Computed values

We ran r²SCAN shifted to the HSE06 gap on SrTe3O8 [No. 15] and found that its direct absorption onset at α = 1 μm⁻¹ is 4.07 eV, its calculated absorption onset relative to the band gap is 0.21 eV, its direct absorption onset at α = 10 μm⁻¹ is 4.39 eV, its absorption coefficient at 589 nm from direct transitions is 0.00 per μm and its ideal solar cell efficiency for a 0.5 μm thick absorber with direct absorption only is 0.0 %.

When Ga5Pd6Mn [No. 65] is calculated with r2SCAN, the formation energy is -0.6 eV per atom.

When CeThN2Te [I4mm] is calculated with r2SCAN, the occupation n_5p per Te atom is 4.6 and the occupied Te 5p band center relative to the valence band maximum is -1.76 eV.

When chalcopyrite In0.5Al0.5As is calculated with r²SCAN with spin–orbit coupling, the split-off energy Δ_so is 0.31 eV, the spin-splitting energy ΔE (VB) is 0.00 meV and the conduction band spin-splitting energy is 0.00 meV.

We ran r²SCAN+rVV10 shifted to the HSE06 gap on RbBi2Br7 [P-1] and found that its refractive index n (λ → ∞) is 2.16, its ion-clamped dielectric constant is 4.66, its refractive index at 589 nm is 2.28, its long-wavelength birefringence is 0.037, its double refraction for 589 nm light is 0.041 and its Abbe number V_d is 13.

We ran r2SCAN on Mo6Ta5Zr [No. 71] and found that its occupation n_4d per Zr atom is 3.1, its band center ε_4d − E_F of occupied Zr states is -1.79 eV, its occupation n_5d per Ta atom is 3.9, its band center ε_5d − E_F of occupied Ta states is -1.99 eV, its occupation n_4d per Mo atom is 5.3 and its band center ε_4d − E_F of occupied Mo states is -1.86 eV.

We ran r2SCAN on NiCoBaGe2 [No. 119] (remark: metallic, and in good metals electrons carry most of the heat) and found that its K/μ is 1.77, its longitudinal sound velocity is 3.99 km s⁻¹, its shear wave velocity is 2.26 km s⁻¹, its average speed of sound is 2.52 km s⁻¹, its Debye temperature (Θ_D) is 275 K and its theoretical minimum κ_L is 0.64 W/(m·K).

We ran HSE06 on LaNaBr4 [No. 13] and found that its calculated minimum direct band gap is 5.18 eV, its calculated fundamental gap including spin–orbit effects is 4.99 eV and its calculated minimum vertical band gap in the presence of SOC is 5.12 eV.